Simulation summary

gas-phase reaction HfCpCl3 + Si(OH)(CH3)(OSiH3)2 → Hf(OSi(CH3)(OSiH3)2)Cl3 + CpH, second reactant: a molecular model of a silanol beside a methyl; surface modeled: a low-k organosilicate
functional: ωB97X-D3(BJ)
remark: another of the model's groups binds in the highest saddle, which may lie too low
singlet TS entropy relative to isolated reactants (T = 298 K, p = 1 bar): -244.2 J/(mol K)
ZPVE term in the enthalpy barrier for the singlet channel with respect to infinitely separated reactants: -7.1 kJ mol⁻¹

bare Cu(111) surface, Cl atom (bonded to Sb, and to Cu of the surface; one of 2 alike) of intact adsorbed SbCl3, adsorbed at an areal density of 1.14/nm²
functional: PBEsol ΔSCF on r²SCAN+rVV10 geometries
remark: its lab check passed, but had no case like this; at best metastable, as a reacted form is lower
Cl 2p3/2 core-electron binding energy (CEBE) from EF on a scale anchored to one measured line: 198.50 eV

bare Ir(111), C atom (in CH3; bonded to 3 H, and to Ir of the surface) of the adsorbed product of the step SiMe3* → SiMe2* + Me* (earlier: SiMe3(NMe2) dissociates at its bond to NMe2), coverage 0.98 per nm²
functional: r²SCAN+rVV10
remark: the product may have lower forms
bond length d(C-H): 1.09 Å
distance from adsorbate C to the bonded surface Ir atom: 2.11 Å
Δz above the uppermost heavy atom of the adsorbate-free surface: 2.2 Å

Bi single atom + 2 V_S (adjacent, both top layer) in free-standing 1H-WS2 monolayer
functional: RPBE on r²SCAN+rVV10 geometries
remark: the same calculation in r2SCAN+rVV10 missed its lab check
binding energy at the global-minimum site with respect to the free atom, positive if bound: 1.87 eV
penetration transition-state energy vs. free atom: 6.00 eV
energy relative to an adatom on the pristine sheet at its deepest site: -1.95 eV
energy difference between the penetration transition state and an adatom on the pristine sheet, positive if the transition state is higher: 5.93 eV

N_O in low-density a-InGaZnO4 (5.24 g/cm³), at an O position whose bonds measured 1.81 and 1.86 Å to Ga and 2.00 Å to Zn before the defect was introduced
functional: HSE06
remark: a learned potential made the glass; not checked against measurements, and a related check on crystals missed; a single hole may be bound too weakly; one site in one model
transition level ε(-1/0) measured down from the CBM: 0.16 eV
transition level ε(-1/0) measured from the VBM: 2.43 eV

Al7BN8 (#8), tungsten-on-aluminum substitution, alloy with ordered site occupancy, 4b crystallographic site with 4 adjacent nitrogen atoms, 1.90 Å away on average
functional: r²SCAN with HSE06 band edges
remark: spin-orbit coupling matters here, and is left out; less sure for a partly filled d or f shell; the carriers may be the host's own; a charge may not be stable; the host's gap may be too narrow
transition level ε(-2/-1) measured from the VBM: 4.68 eV
transition level ε(-2/-1) measured down from the CBM: 0.40 eV

bare CoSi2(111), ending in a Si-Co-Si trilayer, N atom (bonded to N and O) of intact adsorbed N2O, coverage 0.91 per nm²
functional: PBEsol ΔSCF on r²SCAN+rVV10 geometries
remark: its lab check passed, but had no case like this; at best metastable, as a reacted form is lower
N 1s core-electron binding energy (CEBE) from EF on a scale anchored to one measured line: 399.65 eV

RuAl(110) + 1.0 Br/nm² (adsorbed on the bare surface), removal of one surface atom as Ru(g), surface area of 1.00 nm² per cell
functional: rev-vdW-DF2//r²SCAN+rVV10
remark: not checked against measurements; an upper bound; r2SCAN+rVV10's magnetism here may be an artefact
removal energy at the easiest site found, with any ligands taken from the surface: 7.63 eV